DFT-PBEsol predicts that a neutral C vacancy in Y2CSe [P63/mmc] (32-atom cell, from the pure elements) has a ΔE_f of 1.00 eV. DFT-HSE06 gives the neutral Ta vacancy in Ru₆NbTa [I4/mmm] (32-atom cell, from the pure elements) (remark: doubtful: it includes the strain energy of another functional's geometry) a ΔE_f of 5.27 eV. DFT-r2SCAN gives the neutral As vacancy (site 1 of 6) in Ga₇InP₂As₆ [P1] (32-atom cell, from the pure elements) a ΔE_f of 2.93 eV. LAK gives a neutral La-on-Mg antisite in LaMg₂Si₂ [I4/mmm] (25-atom cell, from the pure elements) (remark: doubtful: it includes the strain energy of another functional's geometry) a ΔE_f of 1.09 eV.